orthorhombic RbVO$_2$(OH)$_2$ (Fdd2, No. 43)
functional: r2SCAN meta-GGA
E$_{form}$: -1.96 eV atom⁻¹